Simulation summary

Task: estimate the HSE06 result for tetragonal KAg2VO4 [I4/mcm, No. 140].
Answer: theoretical band gap 3.15 eV

Q: What does r²SCAN give for FePt [P4/nmm]?
A: The density is 14.99 g/cm³, the energy above competing phases is 120 meV/atom, the cohesive energy is 5.39 eV/atom and the states at Fermi level is 0.61 per eV per atom.
Measurements on FePt (P4/mmm) find a density of 15.5 g/cm³ (equiatomic permanent-magnet alloy).